Computed values

crystal  space group  case  measured  method  remark  result
MnBi2Te4  -  two-dimensional (2D) nanosheet, in-plane ε_xx = ε_yy = +1.6%  -  PBE+U  -  net spin moment 0.71 Bohr magnetons per atom
Li4GaH4  I4/m  -  -  PET-OMat-S (machine-learned potential)  -  polycrystalline shear modulus in the Voigt-Reuss-Hill approximation 34.51 GPa; VRH Young's modulus 77.14 GPa; C11 66.18 GPa; C12 13.18 GPa; C13 17.35 GPa; C33 75.68 GPa
Nb2MoO6  P42/mnm  -  -  r²SCAN  -  V/N 11.6 A^3/atom
CsNaCl2  R-3m  (0001) in-plane biaxial strain of +3%  -  HSE06@PBE  -  theoretical smallest direct gap 5.749 eV
TaVSe2S2  -  two-dimensional (2D) nanosheet  -  PW91  doubtful  workfunction 4.83 eV
In3Te4  R-3m  (0001) in-plane biaxial strain of +0.8%  unstrained In3Te4 (hR7, R-3m): a = 4.27, c = 40.9 Å  PBE+D3(BJ)  -  cell length a 4.319 angstrom; c-axis length 39.55 angstrom; density 6.665 g/cm^3; average distance from each atom to its closest neighbor 2.958 angstrom; d_min(In–first shell) 2.895 angstrom; longest center-to-vertex distance in the In coordination polyhedron 3.198 angstrom
GaBAl4N6  Cm  -  -  PBEsol  -  V/N 9.8 A^3/atom
BaCo2As2  I4/mmm  (001) in-plane biaxial strain of +1.5%  -  MACE-MPA-0 (machine-learned potential)  -  strain energy 2.419 meV per atom; direction-averaged in-plane stress σ_ip (positive for tension) 1.176 GPa
ZrPtS4  P2/m  -1.5% biaxial strain in the (100) plane  -  LDA  doubtful  electron effective mass m* 0.38 m_0
HgSbS2  R-3m  -  -  PBE  -  V/N 23.9 A^3/atom
ZrSiC2  P3m1  -  -  PET-OMat-S (machine-learned potential)  -  wavenumber of the lowest-lying optical phonon at the Brillouin zone centre (negative if imaginary) 30.68 cm-1
Ru2CoPd  P4/mmm  -  -  PBE  -  formation enthalpy 0.20 eV per atom